Calculated properties

When CaScB$_3$O$_7$ (space group P2$_1$, #4) is calculated with r²SCAN, the electronic permittivity by r2SCAN is 3.47. We ran vdW-DF3-opt2 on CaNd$_2$Te$_8$Se$_2$ (space group P-4m2, #115) and found that its density is 6.36 g/cm³, its energy above competing phases is 67 meV/atom and its states at Fermi level is 0.26 per eV per atom. We ran r2SCAN+U with independent particles and r2SCAN+U's gap, where absorption reaches 1 per μm on Ca2FeOsO6 (space group Pca21) (remark: by direct transitions alone, 0.04 eV above the indirect gap) and found that its photon energy at which absorption reaches 1 per μm is 1.31 eV. When CsRbZn$_2$MnTe$_4$ (space group Ima2, #46) is calculated with Meep, on r2SCAN+rVV10 with the gap of HSE06, the wire-grid extinction ratio at 248 nm is 49.9 dB and the wire-grid transmittance at 248 nm is 41 %. When DyTa$_3$S$_6$ (space group P6$_3$22, #182) (temperature: 300) is calculated with r²SCAN, the lattice thermal conductivity in its best direction at 300 K by the Boltzmann equation in r2SCAN is 14.14 W/(m K), the mean lattice thermal conductivity with one isotope of each element at 300 K by the Boltzmann equation in r2SCAN is 11.48 W/(m K), the share of the heat-carrying phonons' scattering that is by four-phonon collisions at 300 K by the Boltzmann equation in r2SCAN is 6.6 %, the free path beyond which half of the heat is carried at 300 K by the Boltzmann equation in r2SCAN is 78.1 nm, the lattice thermal conductivity along a at 300 K by the Boltzmann equation in r2SCAN is 14.14 W/(m K) and the lattice thermal conductivity along b at 300 K by the Boltzmann equation in r2SCAN is 14.14 W/(m K). We ran r2SCAN+U on Li$_2$VO$_2$F (space group P-3m1, #164) and found that its volume is 9 Å³/atom. When Hf$_7$Ti$_2$O$_9$ (space group P-62m, #189) is calculated with r2SCAN+U, the density is 11.38 g/cm³, the energy above competing phases is 164 meV/atom and the states at Fermi level is 0.02 per eV per atom. We ran r2SCANh on Cs4Pb3Sn (space group P-43n) and found that its volume is 51 Å³/atom.